Simulation summary

| Crystal | Space group | Case | Functional | Remark | C_Q(²³Na) [MHz] | Spin-up minus spin-down electron count in the atom's Voronoi cell [electrons] |
|---|---|---|---|---|---|---|
| magnesium oxide (MgO) | - | Na_{Mg}–Na_{Mg} complex, charge 0, spin 1, about D2h symmetry, nucleus: Na with 6 O at 2.20 to 2.30 Å, part of the defect, 2.3 Å from the atom with the most spin, mean of 2 alike | DD-PBE0 on HSE06 geometries | HSE06, which gave the structure, may spread the hole too far | -4.21 | 0.011 |
| tetragonal SrTiO3 | I4/mcm | Na on Sr's site next to Na on Sr's site, charge -1, spin 1/2, about C1 symmetry, nucleus: Na with 11 O at 2.60 to 2.97 Å, part of the defect, 6.19 Å from the atom with the most spin | r2SCAN on HSE06 geometries | this charge is never the stable one; some of the distortion may be the host's own | 0.44 | 0.000 |